Experimentally, Rh (Fm-3m) has a density of 12.4 g/cm³ (cubic) and a = 3.796 Å (fcc, 293 K). We ran PBE on Rh and found that its density ρ is 12.16 g/cc, its a is 3.830 angstrom and its average distance from the Rh site to its 12 nearest neighbors is 2.708 angstrom.
When normal spinel Mg2SnO4 (under 10 GPa pressure) is calculated with PBEsol, the volume per atom is 11 Å³/atom.
We ran PBEsol on intermetallic CoCuAl2 in Cmme, No. 67 (under biaxial strain of +3% in the (001) plane, other dimensions fixed) and found that its density of electronic states g(E) within roughly 0.2 eV on either side of the Fermi level is 0.132 states/eV per atom, its strain energy is 26.02 meV/atom and its avg. in-plane stress (+ = tension) is 10.48 GPa.
When Si in Ia-3 is calculated with LDA, the energy relative to the diamond cubic phase is 121.5 meV/atom.